Mn-Pt-Ni compound Mn2PtNi5 (Pbam), neutral Pt vacancy defect (Vac_{Pt}), 32-atom supercell, elemental reference states; PET-OMat-S (machine-learned potential); formation energy E_f: 2.37 eV
As2OS2 (C2/m); SevenNet-0+D3(BJ) (machine-learned potential); formation energy: -0.47 eV atom⁻¹
Ta2Co2AlSb (I-42d), (110) surface, 6.1 Å film; r²SCAN; mean nearest-neighbour distance: 2.431 Å; vertical distance between the film's topmost and bottommost nuclei: 4.592 Å; shortest interatomic distance d_min: 2.384 Å
VTlF2 (vanadium thallium fluoride), thin (11-20)-oriented layer, approximately 10 Å thick, indexed in the ordered unit cell, with Ga on the outermost Tl sites; GGA-PBEsol; mean nearest-neighbour distance: 2.214 Å; thickness t measured between outermost atomic centres: 8.036 Å; substituent–host NN distance in the slab: 2.794 Å
cadmium carbodiimide (R-3m), Mo-for-Cd substitution (Mo_{Cd}), 1/8 substitution; TM (remark: doubtful); calculated widest DOS gap near the Fermi level E_F: 0.835 eV
Ta-Nb-Co-Al compound TaNbCo4Al2 (P4/mmm); GGA-PBEsol; mean atomic volume: 12.8 A^3/atom
TaMoSe4 (Pmma), sheet, 2 layers; HSE06+D3(BJ); calculated E_g: 0.00 eV
zirconium(IV) telluride (C2/m), (100) facet, film 9.5 angstroms in thickness; r²SCAN; electronic density of states near the Fermi level (within about 0.2 eV): 0.364 states/eV per atom